ferroelectric orthorhombic HfO2, F–Sr complex (FO–SrHf), charge 0, spin 1/2, on the O site with 3 Hf at a mean 2.10 Å, about C1 symmetry, nucleus: Sr with 7 O at 2.31 to 3.04 Å and 1 F at 2.44 Å, part of the defect, 2.33 Å from the atom with the most spin by PBEsol on HSE06 geometries (remark: this charge is never the stable one; the electron may be partly the host's own; the isotropic part lacks core polarization) => isotropic ⁸⁷Sr hyperfine coupling a -12.8 MHz, axial ⁸⁷Sr hyperfine coupling b (A∥ = a + 2b) -7.03 MHz
monoclinic ZrO2, C–Sr complex (CO–SrZr), charge -1, spin 1/2, on the O site with 3 Zr at a mean 2.09 Å, about C1 symmetry, nucleus: Sr with 6 O at 2.29 to 2.50 Å, part of the defect, 2.9 Å from the atom with the most spin by HSE06 (remark: the isotropic part lacks core polarization) => isotropic ⁸⁷Sr hyperfine coupling a 1.65 MHz, axial ⁸⁷Sr hyperfine coupling b (A∥ = a + 2b) -0.24 MHz